Calculated properties

* C18H8N4O2 (P21/c): HSE06+D3(BJ) (remark: doubtful: the cell isn't fully relaxed) calculated bandgap 2.70 eV
* In7As3Sb4 (R3): PET-MAD-S 1.6 (machine-learned potential) (remark: without LO-TO splitting) ω_max(Γ) 210 cm⁻¹
* BaSrLaBiO6 (Cm): vdW-DF-C09 electron effective mass 0.47 m0
* CClSb (I4mm), external pressure of 1.5 GPa: MS0 harmonic average of the effective mass of holes over crystal directions 0.993 m0